Simulation summary

Within HSE06@PBE, CsKBr2 (P4/mmm) is found to have a computed band gap of 4.89 eV.

Within PBEsol, the (110) surface of HfZrO4 (I41/a) (7.1 Å film) is found to have a surface energy of 1.15 J/m².